| Compound | Space group | System | Functional | Remark | Substitution energy [eV] |
|---|---|---|---|---|---|
| Bi₃Pd₃Sb | No. 148 | As-for-Bi substitution (As_{Bi}), 1 of 12 replaced | vdW-DF-C09 | doubtful: it includes the strain energy of another functional's geometry | 0.32 |
| Ga₂In₄Te₃Se₃ | No. 8 | Sb-for-Te substitution (Sb_{Te}) (next to 2 Ga and 1 In), 1 of 9 replaced | r2SCAN+D3(BJ) | - | 1.41 |
| PdIn | Pm-3m | Ca substituting for Pd, 1 in 16 | PBEsol | - | 1.08 |
| pyrite-type lead dioxide | - | Hf-for-Pb substitution (Hf_{Pb}), 1 of 8 replaced | r2SCAN | doubtful | -8.00 |
| Nb₃B₂ | No. 127 | Ti-for-Nb substitution (Ti_{Nb}) (6-fold site), 1 of 18 replaced | mBEEF | doubtful: it includes the strain energy of another functional's geometry | 0.14 |
| In₇Te₁₀ | No. 155 | Pb-for-Te substitution (Pb_{Te}) (site 4 of 5), 1 of 20 replaced | optB88-vdW | doubtful: it includes the strain energy of another functional's geometry | 1.06 |
| Al₃AgAu₄Ca₂ | No. 21 | Hg-for-Al substitution (Hg_{Al}) (5-fold site), 1 of 9 replaced | HSE06 | - | 0.74 |
| Pb6S5Se | Pmmm | P substituting for S (site 3 of 3), 1 in 10 | r2SCAN+rVV10 | - | 2.08 |
| Y2Pd3AgAl4 | C222 | In substituting for Pd (4-fold site), 1 in 9 | r2SCAN+SOC | doubtful: it includes the strain energy of another functional's geometry | 0.81 |
| Ru₇Ba₂O₁₈ | No. 2 | Mn-for-Ru substitution (Mn_{Ru}) (site 3 of 4), 1 of 7 replaced | SOGGA | doubtful: it includes the strain energy of another functional's geometry | -1.30 |
| La₄GeAs₂ | No. 122 | Pb-for-Ge substitution (Pb_{Ge}), 1 of 4 replaced | PET-OMAD-S (machine-learned potential) | - | 0.59 |
| Sc2InN3 | P4/mmm | Se substituting for N (next to 1 In and 5 Sc), 1 in 24 | HSE06 | doubtful: it includes the strain energy of another functional's geometry | 3.08 |